Calculated properties

When triclinic In2AlGaSe4 (P1) is calculated with PET-OMat-S (machine-learned potential), the volume is 29.4 Å³ per atom.
When a neutral lithium-on-sulfur antisite (LiS) in orthorhombic Li2SO4 (Cmcm) (42-atom supercell, referenced to the pure elements) is calculated with PBEsol (remark: doubtful: the run may have ended in a false, metastable or unconverged electronic or spin state), the defect formation energy is 10.64 eV.
When trigonal SrFeRuO6 (P312) is calculated with AM05, the calculated band gap is 0.00 eV.
We ran r2SCAN+SOC on the (11-20) face of rhombohedral Sr2AsCl (R-3m) (t_film = 6.7 Å) (remark: doubtful: it includes the strain energy of another functional's geometry) and found that its surface energy is 0.78 J/m².
When a sheet of Sn5S2Se8 (C2/m) (1 layer) is calculated with BEEF-vdW, the ionization potential is 6.33 eV.
When the (0001) face of hexagonal Sr3CoC3N3 (P6_3/m) (t_film = 10.7 Å) is calculated with r2SCAN, the electron affinity is 1.63 eV.
When tetragonal In5S8 (I-4m2) is calculated with r2SCAN, the density of states within about 0.4 eV of the Fermi level is 0.714 states/eV per atom.
We ran LDA on the (100) face of monoclinic CoNiSi2 (P2_1) (t_film = 4.4 Å) (remark: doubtful: it includes the strain energy of another functional's geometry) and found that its surface energy is 1.89 J/m².